Simulation summary

| Crystal | Symmetry | Case | Functional | Remark | Result |
|---|---|---|---|---|---|
| barium indium telluride BaIn2Te4 | P4/nbm | (101) face, 10.9 Å film | GGA-PBEsol | - | theoretical smallest direct gap 0.993 eV |
| cesium gallium hydride CsGaH4 | Pnma | - | r²SCAN | doubtful: two programs disagree under PBEsol | energy of formation -0.28 eV/atom |
| CaYRh2 intermetallic | P4/mmm | (110) face, 7.1 Å film | r²SCAN | - | density of states within about 0.2 eV of the Fermi level 0.687 states/eV per atom |
| hafnium rhodium antimonide HfRh6Sb | P4/mmm | neutral Sb vacancy (V(Sb)), 32-atom cell, from the pure elements | r²SCAN | - | defect formation energy 3.60 eV |